Calculated properties

Compound, Case, Method, Remark, Excess specific resistance relative to the clean boundary [fΩ m²], Resistance–area product (RA) [fΩ m²], Mean electron reflection probability [%], G/A (Landauer) [×10¹⁵ S/m²]
"Mg at the Σ11 STGB (boundary plane (113), tilt axis [1-10]) in fcc Rh", "Rh-site substitution, solute areal density 8.35 nm⁻²", LAK + Landauer transport, the same calculation in r2SCAN missed its lab check on pure metals' clean boundaries; may not be converged, 0.517, 0.703, 62.6, 0.8905